| compound | symmetry | case | theory | remark | result |
|---|---|---|---|---|---|
| CoIr3 | Pm-3m | -2.4% equibiaxial strain in (001) | r²SCAN+rVV10 | - | volume 12.9 Å³ per atom |
| CsSnPBr6 | P312 | - | PET-OMat-S (machine-learned potential) | - | shear modulus (Hill average) 2.34 GPa; Young's modulus (Hill average) 6.54 GPa; elastic constant C11 17.41 GPa; elastic constant C12 14.39 GPa; elastic constant C13 7.30 GPa; elastic constant C33 10.07 GPa |
| Mn2Fe3Sn3 | Pmmm | at the lattice parameters of Mn2Fe3Ga3 | r²SCAN | - | mean distance to the nearest neighbour 2.562 Å; mean distance from the Sn site to its 12 nearest neighbours 2.660 Å |
| C8H18N4O6 | P2_1/c | external pressure of 1 GPa | N12 | - | hole mass (harmonic mean over directions) 6.110 m_e |
| Mg6Pd2AlGa | Pmm2 | uniaxial strain ∥ [010]: -0.5% | r²SCAN | doubtful | energy relative to the unstrained cell 0.191 meV/atom |
| V3Al | Pm-3n | - | PET-MAD-S 1.6 (machine-learned potential) | - | formation energy -0.17 eV per atom |
| MgCd4S2Se3 | R3m | - | HSE | - | theoretical smallest direct gap 1.824 eV |
| Fe2Ir5 | Immm | - | GGA-PBEsol | not the ground state | theoretical band gap 0.00 eV |